First-principles data

| Compound | Space group | Case | measured | Functional | Remark | Result |
|---|---|---|---|---|---|---|
| monoclinic La2AgIn3 | Cm, #8 | - | - | SevenNet-l3i5 (machine-learned potential) | - | lowest optical phonon at the zone centre (negative if imaginary) 40.67 cm⁻¹ |
| tetragonal Hf5W | P4/mmm, #123 | - | - | HSE06 hybrid DFT | without LO-TO splitting | top optical phonon 146 cm⁻¹ |
| HgGeO3 | R-3c | - | - | BEEF-vdW | - | volume 11.3 Å³ per atom |
| orthorhombic Ca2MgAsSb | Cmc21, #36 | - | - | SevenNet-0 (machine-learned potential) | - | volume 28.3 Å³ per atom |
| orthorhombic Fr4Au4Se3S | Imm2, #44 | at a pressure of 1.5 GPa | - | optB86b-vdW | - | computed smallest direct gap 1.816 eV |
| rock salt NbC | - | shear strain of +1.8% between the [110] and [001] directions | - | MEAM (force field) | - | energy relative to the unstrained cell 2.073 meV/atom; shear stress 3.108 GPa |
| RbVBr6 | C2/m | on the lattice of CsVBr6 | - | DFT (PBEsol) | without LO-TO splitting | top optical phonon 213 cm⁻¹ |
| CaScZn4 | Pmmm | -2% biaxial strain in the (001) plane | - | r2SCAN+D3(BJ) | - | volume 17.8 Å³ per atom |
| rhombohedral CdInAsS | R3m, #160 | - | - | sX-LDA | - | computed band gap 0.64 eV |
| Cu2HfP2 | P-3m1 | - | - | WC | - | energy of formation -0.62 eV per atom |
| monoclinic Ag3C3N3Te2S | Cm, #8 | - | - | DFT-LDA | - | energy of formation 0.40 eV per atom |
| chalcopyrite CdGeP2 | - | - | band gap = 1.8 eV | SCAN | - | computed band gap 1.11 eV |
| trigonal ordered HgSe0.125Te0.875 | P3m1, #156 | - | - | PET-OMat-S (machine-learned potential) | without LO-TO splitting | top optical phonon 148 cm⁻¹ |
| tetragonal HfAu4Al3 | P4/mmm, #123 | - | - | DFT-LDA | - | density of states within about 0.2 eV of the Fermi level 0.241 states/eV per atom |
| V2ReCuAs2 | Imma | - | - | LAK | doubtful: it includes the strain energy of another functional's geometry | energy of formation -0.16 eV per atom |
| monoclinic ordered MoS0.5Se1.5 | C2/m, #12 | lattice parameters set to Zr2SSe3 values | - | r2SCAN+rVV10 | - | density of states within about 0.4 eV of the Fermi level 0.484 states/eV per atom; spin polarisation near the Fermi level 34.46 %; largest spin moment on one atom 1.902 μB |
| BeCu2SiS4 | I-42m | +3% biaxial strain in the (100) plane | - | HSE06 hybrid DFT | - | computed band gap 2.68 eV |
| monoclinic In2CuGa3O6 | C2/m, #12 | (001) plane strained biaxially by +3% | - | r2SCAN meta-GGA | - | longest distance from O to its first shell of neighbours 2.231 Å; strain normal to the (001) plane -1.119 % |
| tetragonal CoNiZn2 | P4/mmm, #123 | - | - | r2SCAN meta-GGA | - | volume 11.9 Å³ per atom |
| cubic Co3AgC | Pm-3m, #221 | - | - | DFT (PBEsol) | - | bulk modulus 235 GPa |
| CsAcTeSe | R3m | - | - | r2SCAN meta-GGA | - | static permittivity 11.0 |
| solid hydrogen peroxide (HO) | P41212, #92 | (110) plane strained biaxially by +1.6% | - | r2SCAN+D3(BJ) | - | lowest optical phonon at the zone centre (negative if imaginary) 93.21 cm⁻¹ |
| cubic W3Ti | Fm-3m, #225 | lattice parameters set to W3Mo values | - | HISS | doubtful | density of states within about 0.2 eV of the Fermi level 0.659 states/eV per atom |
| V3S5Se | P3m1 | - | - | rVV10 | - | density of states within about 0.2 eV of the Fermi level 0.466 states/eV per atom; spin polarisation near the Fermi level -62.88 %; largest spin moment on one atom 0.803 μB |